Q: What does HSE06 give for Sc3AlO6 (space group R-3)?
A: The electronic permittivity is 3.74, the lowest optical vibration at Γ is 177 cm⁻¹, the highest vibration at Γ, with the longitudinal shift is 772 cm⁻¹ and the mean frequency of the polar vibrations is 389 cm⁻¹.

Q: What does r²SCANh give for AgCu2TaS4 (space group P-42m)?
A: The electronic permittivity is 4.95, the lowest optical vibration at Γ is 55 cm⁻¹ and the highest vibration at Γ, with the longitudinal shift is 422 cm⁻¹.

Task: estimate the HSE06 result for LuAl(BO3)2 (space group R-3).
Answer: electronic permittivity 3.09, lowest optical vibration at Γ 144 cm⁻¹ and highest vibration at Γ, with the longitudinal shift 1434 cm⁻¹

Q: What does r2SCAN give for Cd3Se2S (space group Cmc2_1)?
A: The electronic permittivity is 6.05, the lowest optical vibration at Γ is 36 cm⁻¹, the highest vibration at Γ, with the longitudinal shift is 285 cm⁻¹ and the mean frequency of the polar vibrations is 177 cm⁻¹.